{"formula": "Y2In2SeS5", "sg": "Cm", "xc": "B1WC", "remark": "doubtful: it includes the strain energy of another functional's geometry", "ΔE_mix vs. P3m1 YInSe3 and P3m1 YInS3 [meV per atom]": 15.46}